Computed values

Calculations on surface-bound CH₃N(CH₃)CH₂CHNCH₃ on silicon-terminated CoSi₂(111) with detailed balance with unit sticking on rev-vdW-DF2 (remark: this method missed its lab check on binding energies) yield a log₁₀ of the desorption rate coefficient in s⁻¹ at 200 °C of -1.1, a log₁₀ of the desorption rate coefficient in s⁻¹ at 300 °C of 2.5 and a log₁₀ of the desorption rate coefficient in s⁻¹ at 400 °C of 5.0.

With detailed balance with unit sticking on r²SCAN+rVV10//rev-vdW-DF2, we obtain for surface-bound O₂ on silicon-terminated NbSi₂(101̄2) (remark: the same calculation in rev-vdW-DF2 missed its lab check on binding energies; some starts fell apart, so it may be short-lived) a log₁₀ of the desorption rate coefficient in s⁻¹ at 200 °C of -11.2, a log₁₀ of the desorption rate coefficient in s⁻¹ at 300 °C of -6.4 and a log₁₀ of the desorption rate coefficient in s⁻¹ at 400 °C of -3.1.

With detailed balance with unit sticking on r²SCAN+rVV10//rev-vdW-DF2, we obtain for BCl₃/Ru(0001) (remark: the same calculation in rev-vdW-DF2 missed its lab check on binding energies) a log₁₀ of the desorption rate coefficient in s⁻¹ at 200 °C of -4.9, a log₁₀ of the desorption rate coefficient in s⁻¹ at 300 °C of -1.3 and a log₁₀ of the desorption rate coefficient in s⁻¹ at 400 °C of 1.2.

Calculations on WF₆/W(110) with detailed balance with unit sticking on optB88-vdW//rev-vdW-DF2 (remark: the same calculation in rev-vdW-DF2 missed its lab check on binding energies; an adsorbed state has a lower form, perhaps behind a barrier; some starts fell apart, so it may be short-lived) yield a log₁₀ of the desorption rate coefficient in s⁻¹ at 200 °C of 1.8, a log₁₀ of the desorption rate coefficient in s⁻¹ at 300 °C of 4.1 and a log₁₀ of the desorption rate coefficient in s⁻¹ at 400 °C of 5.7.

With detailed balance with unit sticking on r²SCAN+rVV10//rev-vdW-DF2, we obtain for CH₃NCH₂ adsorbed on CoSi(100) exposing both Co and Si atoms (remark: the same calculation in rev-vdW-DF2 missed its lab check on binding energies; the slab's lower magnetic state isn't used) a log₁₀ of the desorption rate coefficient in s⁻¹ at 200 °C of -3.5, a log₁₀ of the desorption rate coefficient in s⁻¹ at 300 °C of 0.2 and a log₁₀ of the desorption rate coefficient in s⁻¹ at 400 °C of 2.8.

With detailed balance with unit sticking on rev-vdW-DF2, we obtain for cyclopentadiene adsorbed on Al/Ni-terminated NiAl(110) (remark: this method missed its lab check on binding energies) a log₁₀ of the desorption rate coefficient in s⁻¹ at 200 °C of 11.1, a log₁₀ of the desorption rate coefficient in s⁻¹ at 300 °C of 12.3 and a log₁₀ of the desorption rate coefficient in s⁻¹ at 400 °C of 13.0.

With detailed balance with unit sticking on rev-vdW-DF2, we obtain for cyclo[CH2CH2CH2CHCH] adsorbed on Ni/Si-terminated NiSi(111) (remark: this method missed its lab check on binding energies) a log₁₀ of the desorption rate coefficient in s⁻¹ at 200 °C of 0.5, a log₁₀ of the desorption rate coefficient in s⁻¹ at 300 °C of 3.6 and a log₁₀ of the desorption rate coefficient in s⁻¹ at 400 °C of 5.7.

Calculations on CH₃F/Cu(111) with detailed balance with unit sticking on rev-vdW-DF2 (remark: this method missed its lab check on binding energies) yield a log₁₀ of the desorption rate coefficient in s⁻¹ at 200 °C of 12.6, a log₁₀ of the desorption rate coefficient in s⁻¹ at 300 °C of 12.7 and a log₁₀ of the desorption rate coefficient in s⁻¹ at 400 °C of 12.8.

Calculations on Al(N(CH₃)₂)2F on the Al termination of Al₃Ta(110) with detailed balance with unit sticking on rev-vdW-DF2 (remark: this method missed its lab check on binding energies) yield a log₁₀ of the desorption rate coefficient in s⁻¹ at 200 °C of -12.3, a log₁₀ of the desorption rate coefficient in s⁻¹ at 300 °C of -6.7 and a log₁₀ of the desorption rate coefficient in s⁻¹ at 400 °C of -2.8.

Calculations on TiI₄ adsorbed on TiN(100) exposing both N and Ti atoms with detailed balance with unit sticking on RPBE//rev-vdW-DF2 (remark: the same calculation in rev-vdW-DF2 missed its lab check on binding energies; an adsorbed state has a lower form, perhaps behind a barrier) yield a log₁₀ of the desorption rate coefficient in s⁻¹ at 200 °C of 10.3, a log₁₀ of the desorption rate coefficient in s⁻¹ at 300 °C of 11.4 and a log₁₀ of the desorption rate coefficient in s⁻¹ at 400 °C of 12.1.

With detailed balance with unit sticking on optB88-vdW//rev-vdW-DF2, we obtain for HI adsorbed on Co(0001) (remark: the same calculation in rev-vdW-DF2 missed its lab check on binding energies) a log₁₀ of the desorption rate coefficient in s⁻¹ at 200 °C of 9.1, a log₁₀ of the desorption rate coefficient in s⁻¹ at 300 °C of 10.1 and a log₁₀ of the desorption rate coefficient in s⁻¹ at 400 °C of 10.7.

With detailed balance with unit sticking on r²SCAN+rVV10//rev-vdW-DF2, we obtain for cyclo[CH₂CH₂CH₂CH₂CH₂](ads) on HfN(100), Hf/N-terminated (remark: the same calculation in rev-vdW-DF2 missed its lab check on binding energies; the program warned about an electronic state) a log₁₀ of the desorption rate coefficient in s⁻¹ at 200 °C of 9.8, a log₁₀ of the desorption rate coefficient in s⁻¹ at 300 °C of 10.8 and a log₁₀ of the desorption rate coefficient in s⁻¹ at 400 °C of 11.5.

Calculations on adsorbed SiFI₃ on Si-terminated tetragonal WSi₂(112) with detailed balance with unit sticking on rev-vdW-DF2 (remark: this method missed its lab check on binding energies) yield a log₁₀ of the desorption rate coefficient in s⁻¹ at 200 °C of 9.8, a log₁₀ of the desorption rate coefficient in s⁻¹ at 300 °C of 11.0 and a log₁₀ of the desorption rate coefficient in s⁻¹ at 400 °C of 11.8.

With detailed balance with unit sticking on rev-vdW-DF2, we obtain for CHCOH adsorbed on Rh(111) (remark: this method missed its lab check on binding energies) a log₁₀ of the desorption rate coefficient in s⁻¹ at 200 °C of -18.4, a log₁₀ of the desorption rate coefficient in s⁻¹ at 300 °C of -12.1 and a log₁₀ of the desorption rate coefficient in s⁻¹ at 400 °C of -7.7.

With detailed balance with unit sticking on r²SCAN+rVV10//rev-vdW-DF2, we obtain for F_ad on the Al/Co-terminated (110) facet of CoAl (remark: the same calculation in rev-vdW-DF2 missed its lab check on binding energies; the slab's lower magnetic state isn't used) a log₁₀ of the desorption rate coefficient in s⁻¹ at 200 °C of -34.9, a log₁₀ of the desorption rate coefficient in s⁻¹ at 300 °C of -26.3 and a log₁₀ of the desorption rate coefficient in s⁻¹ at 400 °C of -20.3.

With detailed balance with unit sticking on RPBE//rev-vdW-DF2, we obtain for the Al(N(CH₃)₂)2Cl adsorbate on the aluminum-terminated (110) face of gamma-TiAl (remark: the same calculation in rev-vdW-DF2 missed its lab check on binding energies) a log₁₀ of the desorption rate coefficient in s⁻¹ at 200 °C of 5.8, a log₁₀ of the desorption rate coefficient in s⁻¹ at 300 °C of 8.2 and a log₁₀ of the desorption rate coefficient in s⁻¹ at 400 °C of 9.9.

With detailed balance with unit sticking on optB88-vdW//rev-vdW-DF2, we obtain for cyclo[C(CH₂CH₃)(SiI₃)CHCHCHCH] adsorbed on δ-phase Ni₂Si(100) with Ni termination (axes b < a < c) (remark: the same calculation in rev-vdW-DF2 missed its lab check on binding energies) a log₁₀ of the desorption rate coefficient in s⁻¹ at 200 °C of -1.2, a log₁₀ of the desorption rate coefficient in s⁻¹ at 300 °C of 2.5 and a log₁₀ of the desorption rate coefficient in s⁻¹ at 400 °C of 5.1.

Calculations on HMe-amd adsorbed on Ir(111) (HMe-amd: N,N'-dimethylacetamidine) with detailed balance with unit sticking on r²SCAN+rVV10//rev-vdW-DF2 (remark: the same calculation in rev-vdW-DF2 missed its lab check on binding energies) yield a log₁₀ of the desorption rate coefficient in s⁻¹ at 200 °C of -6.9, a log₁₀ of the desorption rate coefficient in s⁻¹ at 300 °C of -2.1 and a log₁₀ of the desorption rate coefficient in s⁻¹ at 400 °C of 1.2.

Calculations on ScCp2Cl adsorbed on Sc/Si-terminated ScSi(010) (axes c < a < b) with detailed balance with unit sticking on rev-vdW-DF2 (remark: this method missed its lab check on binding energies) yield a log₁₀ of the desorption rate coefficient in s⁻¹ at 200 °C of -7.5, a log₁₀ of the desorption rate coefficient in s⁻¹ at 300 °C of -3.0 and a log₁₀ of the desorption rate coefficient in s⁻¹ at 400 °C of 0.1.

With detailed balance with unit sticking on rev-vdW-DF2, we obtain for MoOI4 adsorbed on Mo/Si-terminated tetragonal MoSi2(110) (remark: this method missed its lab check on binding energies) a log₁₀ of the desorption rate coefficient in s⁻¹ at 200 °C of -49.4, a log₁₀ of the desorption rate coefficient in s⁻¹ at 300 °C of -37.5 and a log₁₀ of the desorption rate coefficient in s⁻¹ at 400 °C of -29.1.

With detailed balance with unit sticking on RPBE//rev-vdW-DF2, we obtain for CH₂NH adsorbed on IrAl(110) exposing both Al and Ir atoms (remark: the same calculation in rev-vdW-DF2 missed its lab check on binding energies) a log₁₀ of the desorption rate coefficient in s⁻¹ at 200 °C of 10.1, a log₁₀ of the desorption rate coefficient in s⁻¹ at 300 °C of 11.5 and a log₁₀ of the desorption rate coefficient in s⁻¹ at 400 °C of 12.4.

Calculations on SiCl₃CH₃ adsorbed on the Si-terminated TiSi(210) surface (b < c < a) with detailed balance with unit sticking on optB88-vdW//rev-vdW-DF2 (remark: the same calculation in rev-vdW-DF2 missed its lab check on binding energies) yield a log₁₀ of the desorption rate coefficient in s⁻¹ at 200 °C of 9.2, a log₁₀ of the desorption rate coefficient in s⁻¹ at 300 °C of 10.4 and a log₁₀ of the desorption rate coefficient in s⁻¹ at 400 °C of 11.1.

With detailed balance with unit sticking on rev-vdW-DF2, we obtain for adsorbed CH₃C(CH₂)NH₂ on Al-terminated θ-CuAl₂(001) (remark: this method missed its lab check on binding energies) a log₁₀ of the desorption rate coefficient in s⁻¹ at 200 °C of 0.0, a log₁₀ of the desorption rate coefficient in s⁻¹ at 300 °C of 3.3 and a log₁₀ of the desorption rate coefficient in s⁻¹ at 400 °C of 5.6.

Calculations on CH₂CNH on the Si-terminated IrSi(011) surface (axes b < a < c) with detailed balance with unit sticking on RPBE//rev-vdW-DF2 (remark: the same calculation in rev-vdW-DF2 missed its lab check on binding energies) yield a log₁₀ of the desorption rate coefficient in s⁻¹ at 200 °C of 2.4, a log₁₀ of the desorption rate coefficient in s⁻¹ at 300 °C of 5.3 and a log₁₀ of the desorption rate coefficient in s⁻¹ at 400 °C of 7.2.

Calculations on AlH₂(N(CH₃)₂) adsorbed at the Al-terminated (100) face of RuAl with detailed balance with unit sticking on RPBE//rev-vdW-DF2 (remark: the same calculation in rev-vdW-DF2 missed its lab check on binding energies) yield a log₁₀ of the desorption rate coefficient in s⁻¹ at 200 °C of -0.1, a log₁₀ of the desorption rate coefficient in s⁻¹ at 300 °C of 3.1 and a log₁₀ of the desorption rate coefficient in s⁻¹ at 400 °C of 5.3.

Calculations on SiCl3N(CH3)2 adsorbed on Si-terminated C49-TiSi2(021) (axes a < c < b) with detailed balance with unit sticking on optB88-vdW//rev-vdW-DF2 (remark: the same calculation in rev-vdW-DF2 missed its lab check on binding energies) yield a log₁₀ of the desorption rate coefficient in s⁻¹ at 200 °C of 9.8, a log₁₀ of the desorption rate coefficient in s⁻¹ at 300 °C of 11.1 and a log₁₀ of the desorption rate coefficient in s⁻¹ at 400 °C of 11.9.

Calculations on BH2Cl adsorbed on Mo(110) with detailed balance with unit sticking on rev-vdW-DF2 (remark: this method missed its lab check on binding energies) yield a log₁₀ of the desorption rate coefficient in s⁻¹ at 200 °C of -11.4, a log₁₀ of the desorption rate coefficient in s⁻¹ at 300 °C of -6.4 and a log₁₀ of the desorption rate coefficient in s⁻¹ at 400 °C of -3.0.

Calculations on RuF4 adsorbed on Ru/Si-terminated CsCl-type RuSi(110) with detailed balance with unit sticking on RPBE//rev-vdW-DF2 (remark: the same calculation in rev-vdW-DF2 missed its lab check on binding energies) yield a log₁₀ of the desorption rate coefficient in s⁻¹ at 200 °C of -4.6, a log₁₀ of the desorption rate coefficient in s⁻¹ at 300 °C of -0.5 and a log₁₀ of the desorption rate coefficient in s⁻¹ at 400 °C of 2.3.

Calculations on SiH3N(CH3)2 adsorbed on Si-terminated Mo3Si(110) with detailed balance with unit sticking on rev-vdW-DF2 (remark: this method missed its lab check on binding energies) yield a log₁₀ of the desorption rate coefficient in s⁻¹ at 200 °C of -4.4, a log₁₀ of the desorption rate coefficient in s⁻¹ at 300 °C of -0.3 and a log₁₀ of the desorption rate coefficient in s⁻¹ at 400 °C of 2.5.

Calculations on TaF₄ on N-terminated ε-TaN(101̄1) with detailed balance with unit sticking on RPBE//rev-vdW-DF2 (remark: the same calculation in rev-vdW-DF2 missed its lab check on binding energies) yield a log₁₀ of the desorption rate coefficient in s⁻¹ at 200 °C of -13.7, a log₁₀ of the desorption rate coefficient in s⁻¹ at 300 °C of -8.1 and a log₁₀ of the desorption rate coefficient in s⁻¹ at 400 °C of -4.2.

Calculations on surface-bound CH₃CHCH₂ on (001)-oriented, Mo/N-terminated beta-phase Mo₂N with detailed balance with unit sticking on optB88-vdW//rev-vdW-DF2 (remark: the same calculation in rev-vdW-DF2 missed its lab check on binding energies) yield a log₁₀ of the desorption rate coefficient in s⁻¹ at 200 °C of 3.1, a log₁₀ of the desorption rate coefficient in s⁻¹ at 300 °C of 5.7 and a log₁₀ of the desorption rate coefficient in s⁻¹ at 400 °C of 7.6.

Calculations on CpH adsorbed on Si-terminated MnP-type RhSi(011) (axes b < a < c) with detailed balance with unit sticking on rev-vdW-DF2 (remark: this method missed its lab check on binding energies) yield a log₁₀ of the desorption rate coefficient in s⁻¹ at 200 °C of 0.4, a log₁₀ of the desorption rate coefficient in s⁻¹ at 300 °C of 3.5 and a log₁₀ of the desorption rate coefficient in s⁻¹ at 400 °C of 5.7.